Simulation summary

crystal; case; method; remark; r(Ti–O) for the bond formed, product structure [angstrom]
methyl-functionalized amorphous SiO2 (model of SiOCH) with 2.8 Si-CH3/nm² and 1.4 OH/nm²; reaction O-H* + TiBr4 → O-TiBr3* + HBr, surface cell area 1.45 nm²; r2SCAN+rVV10; "one patch of a glass that a learned potential made; the slab may have a lower form"; 1.77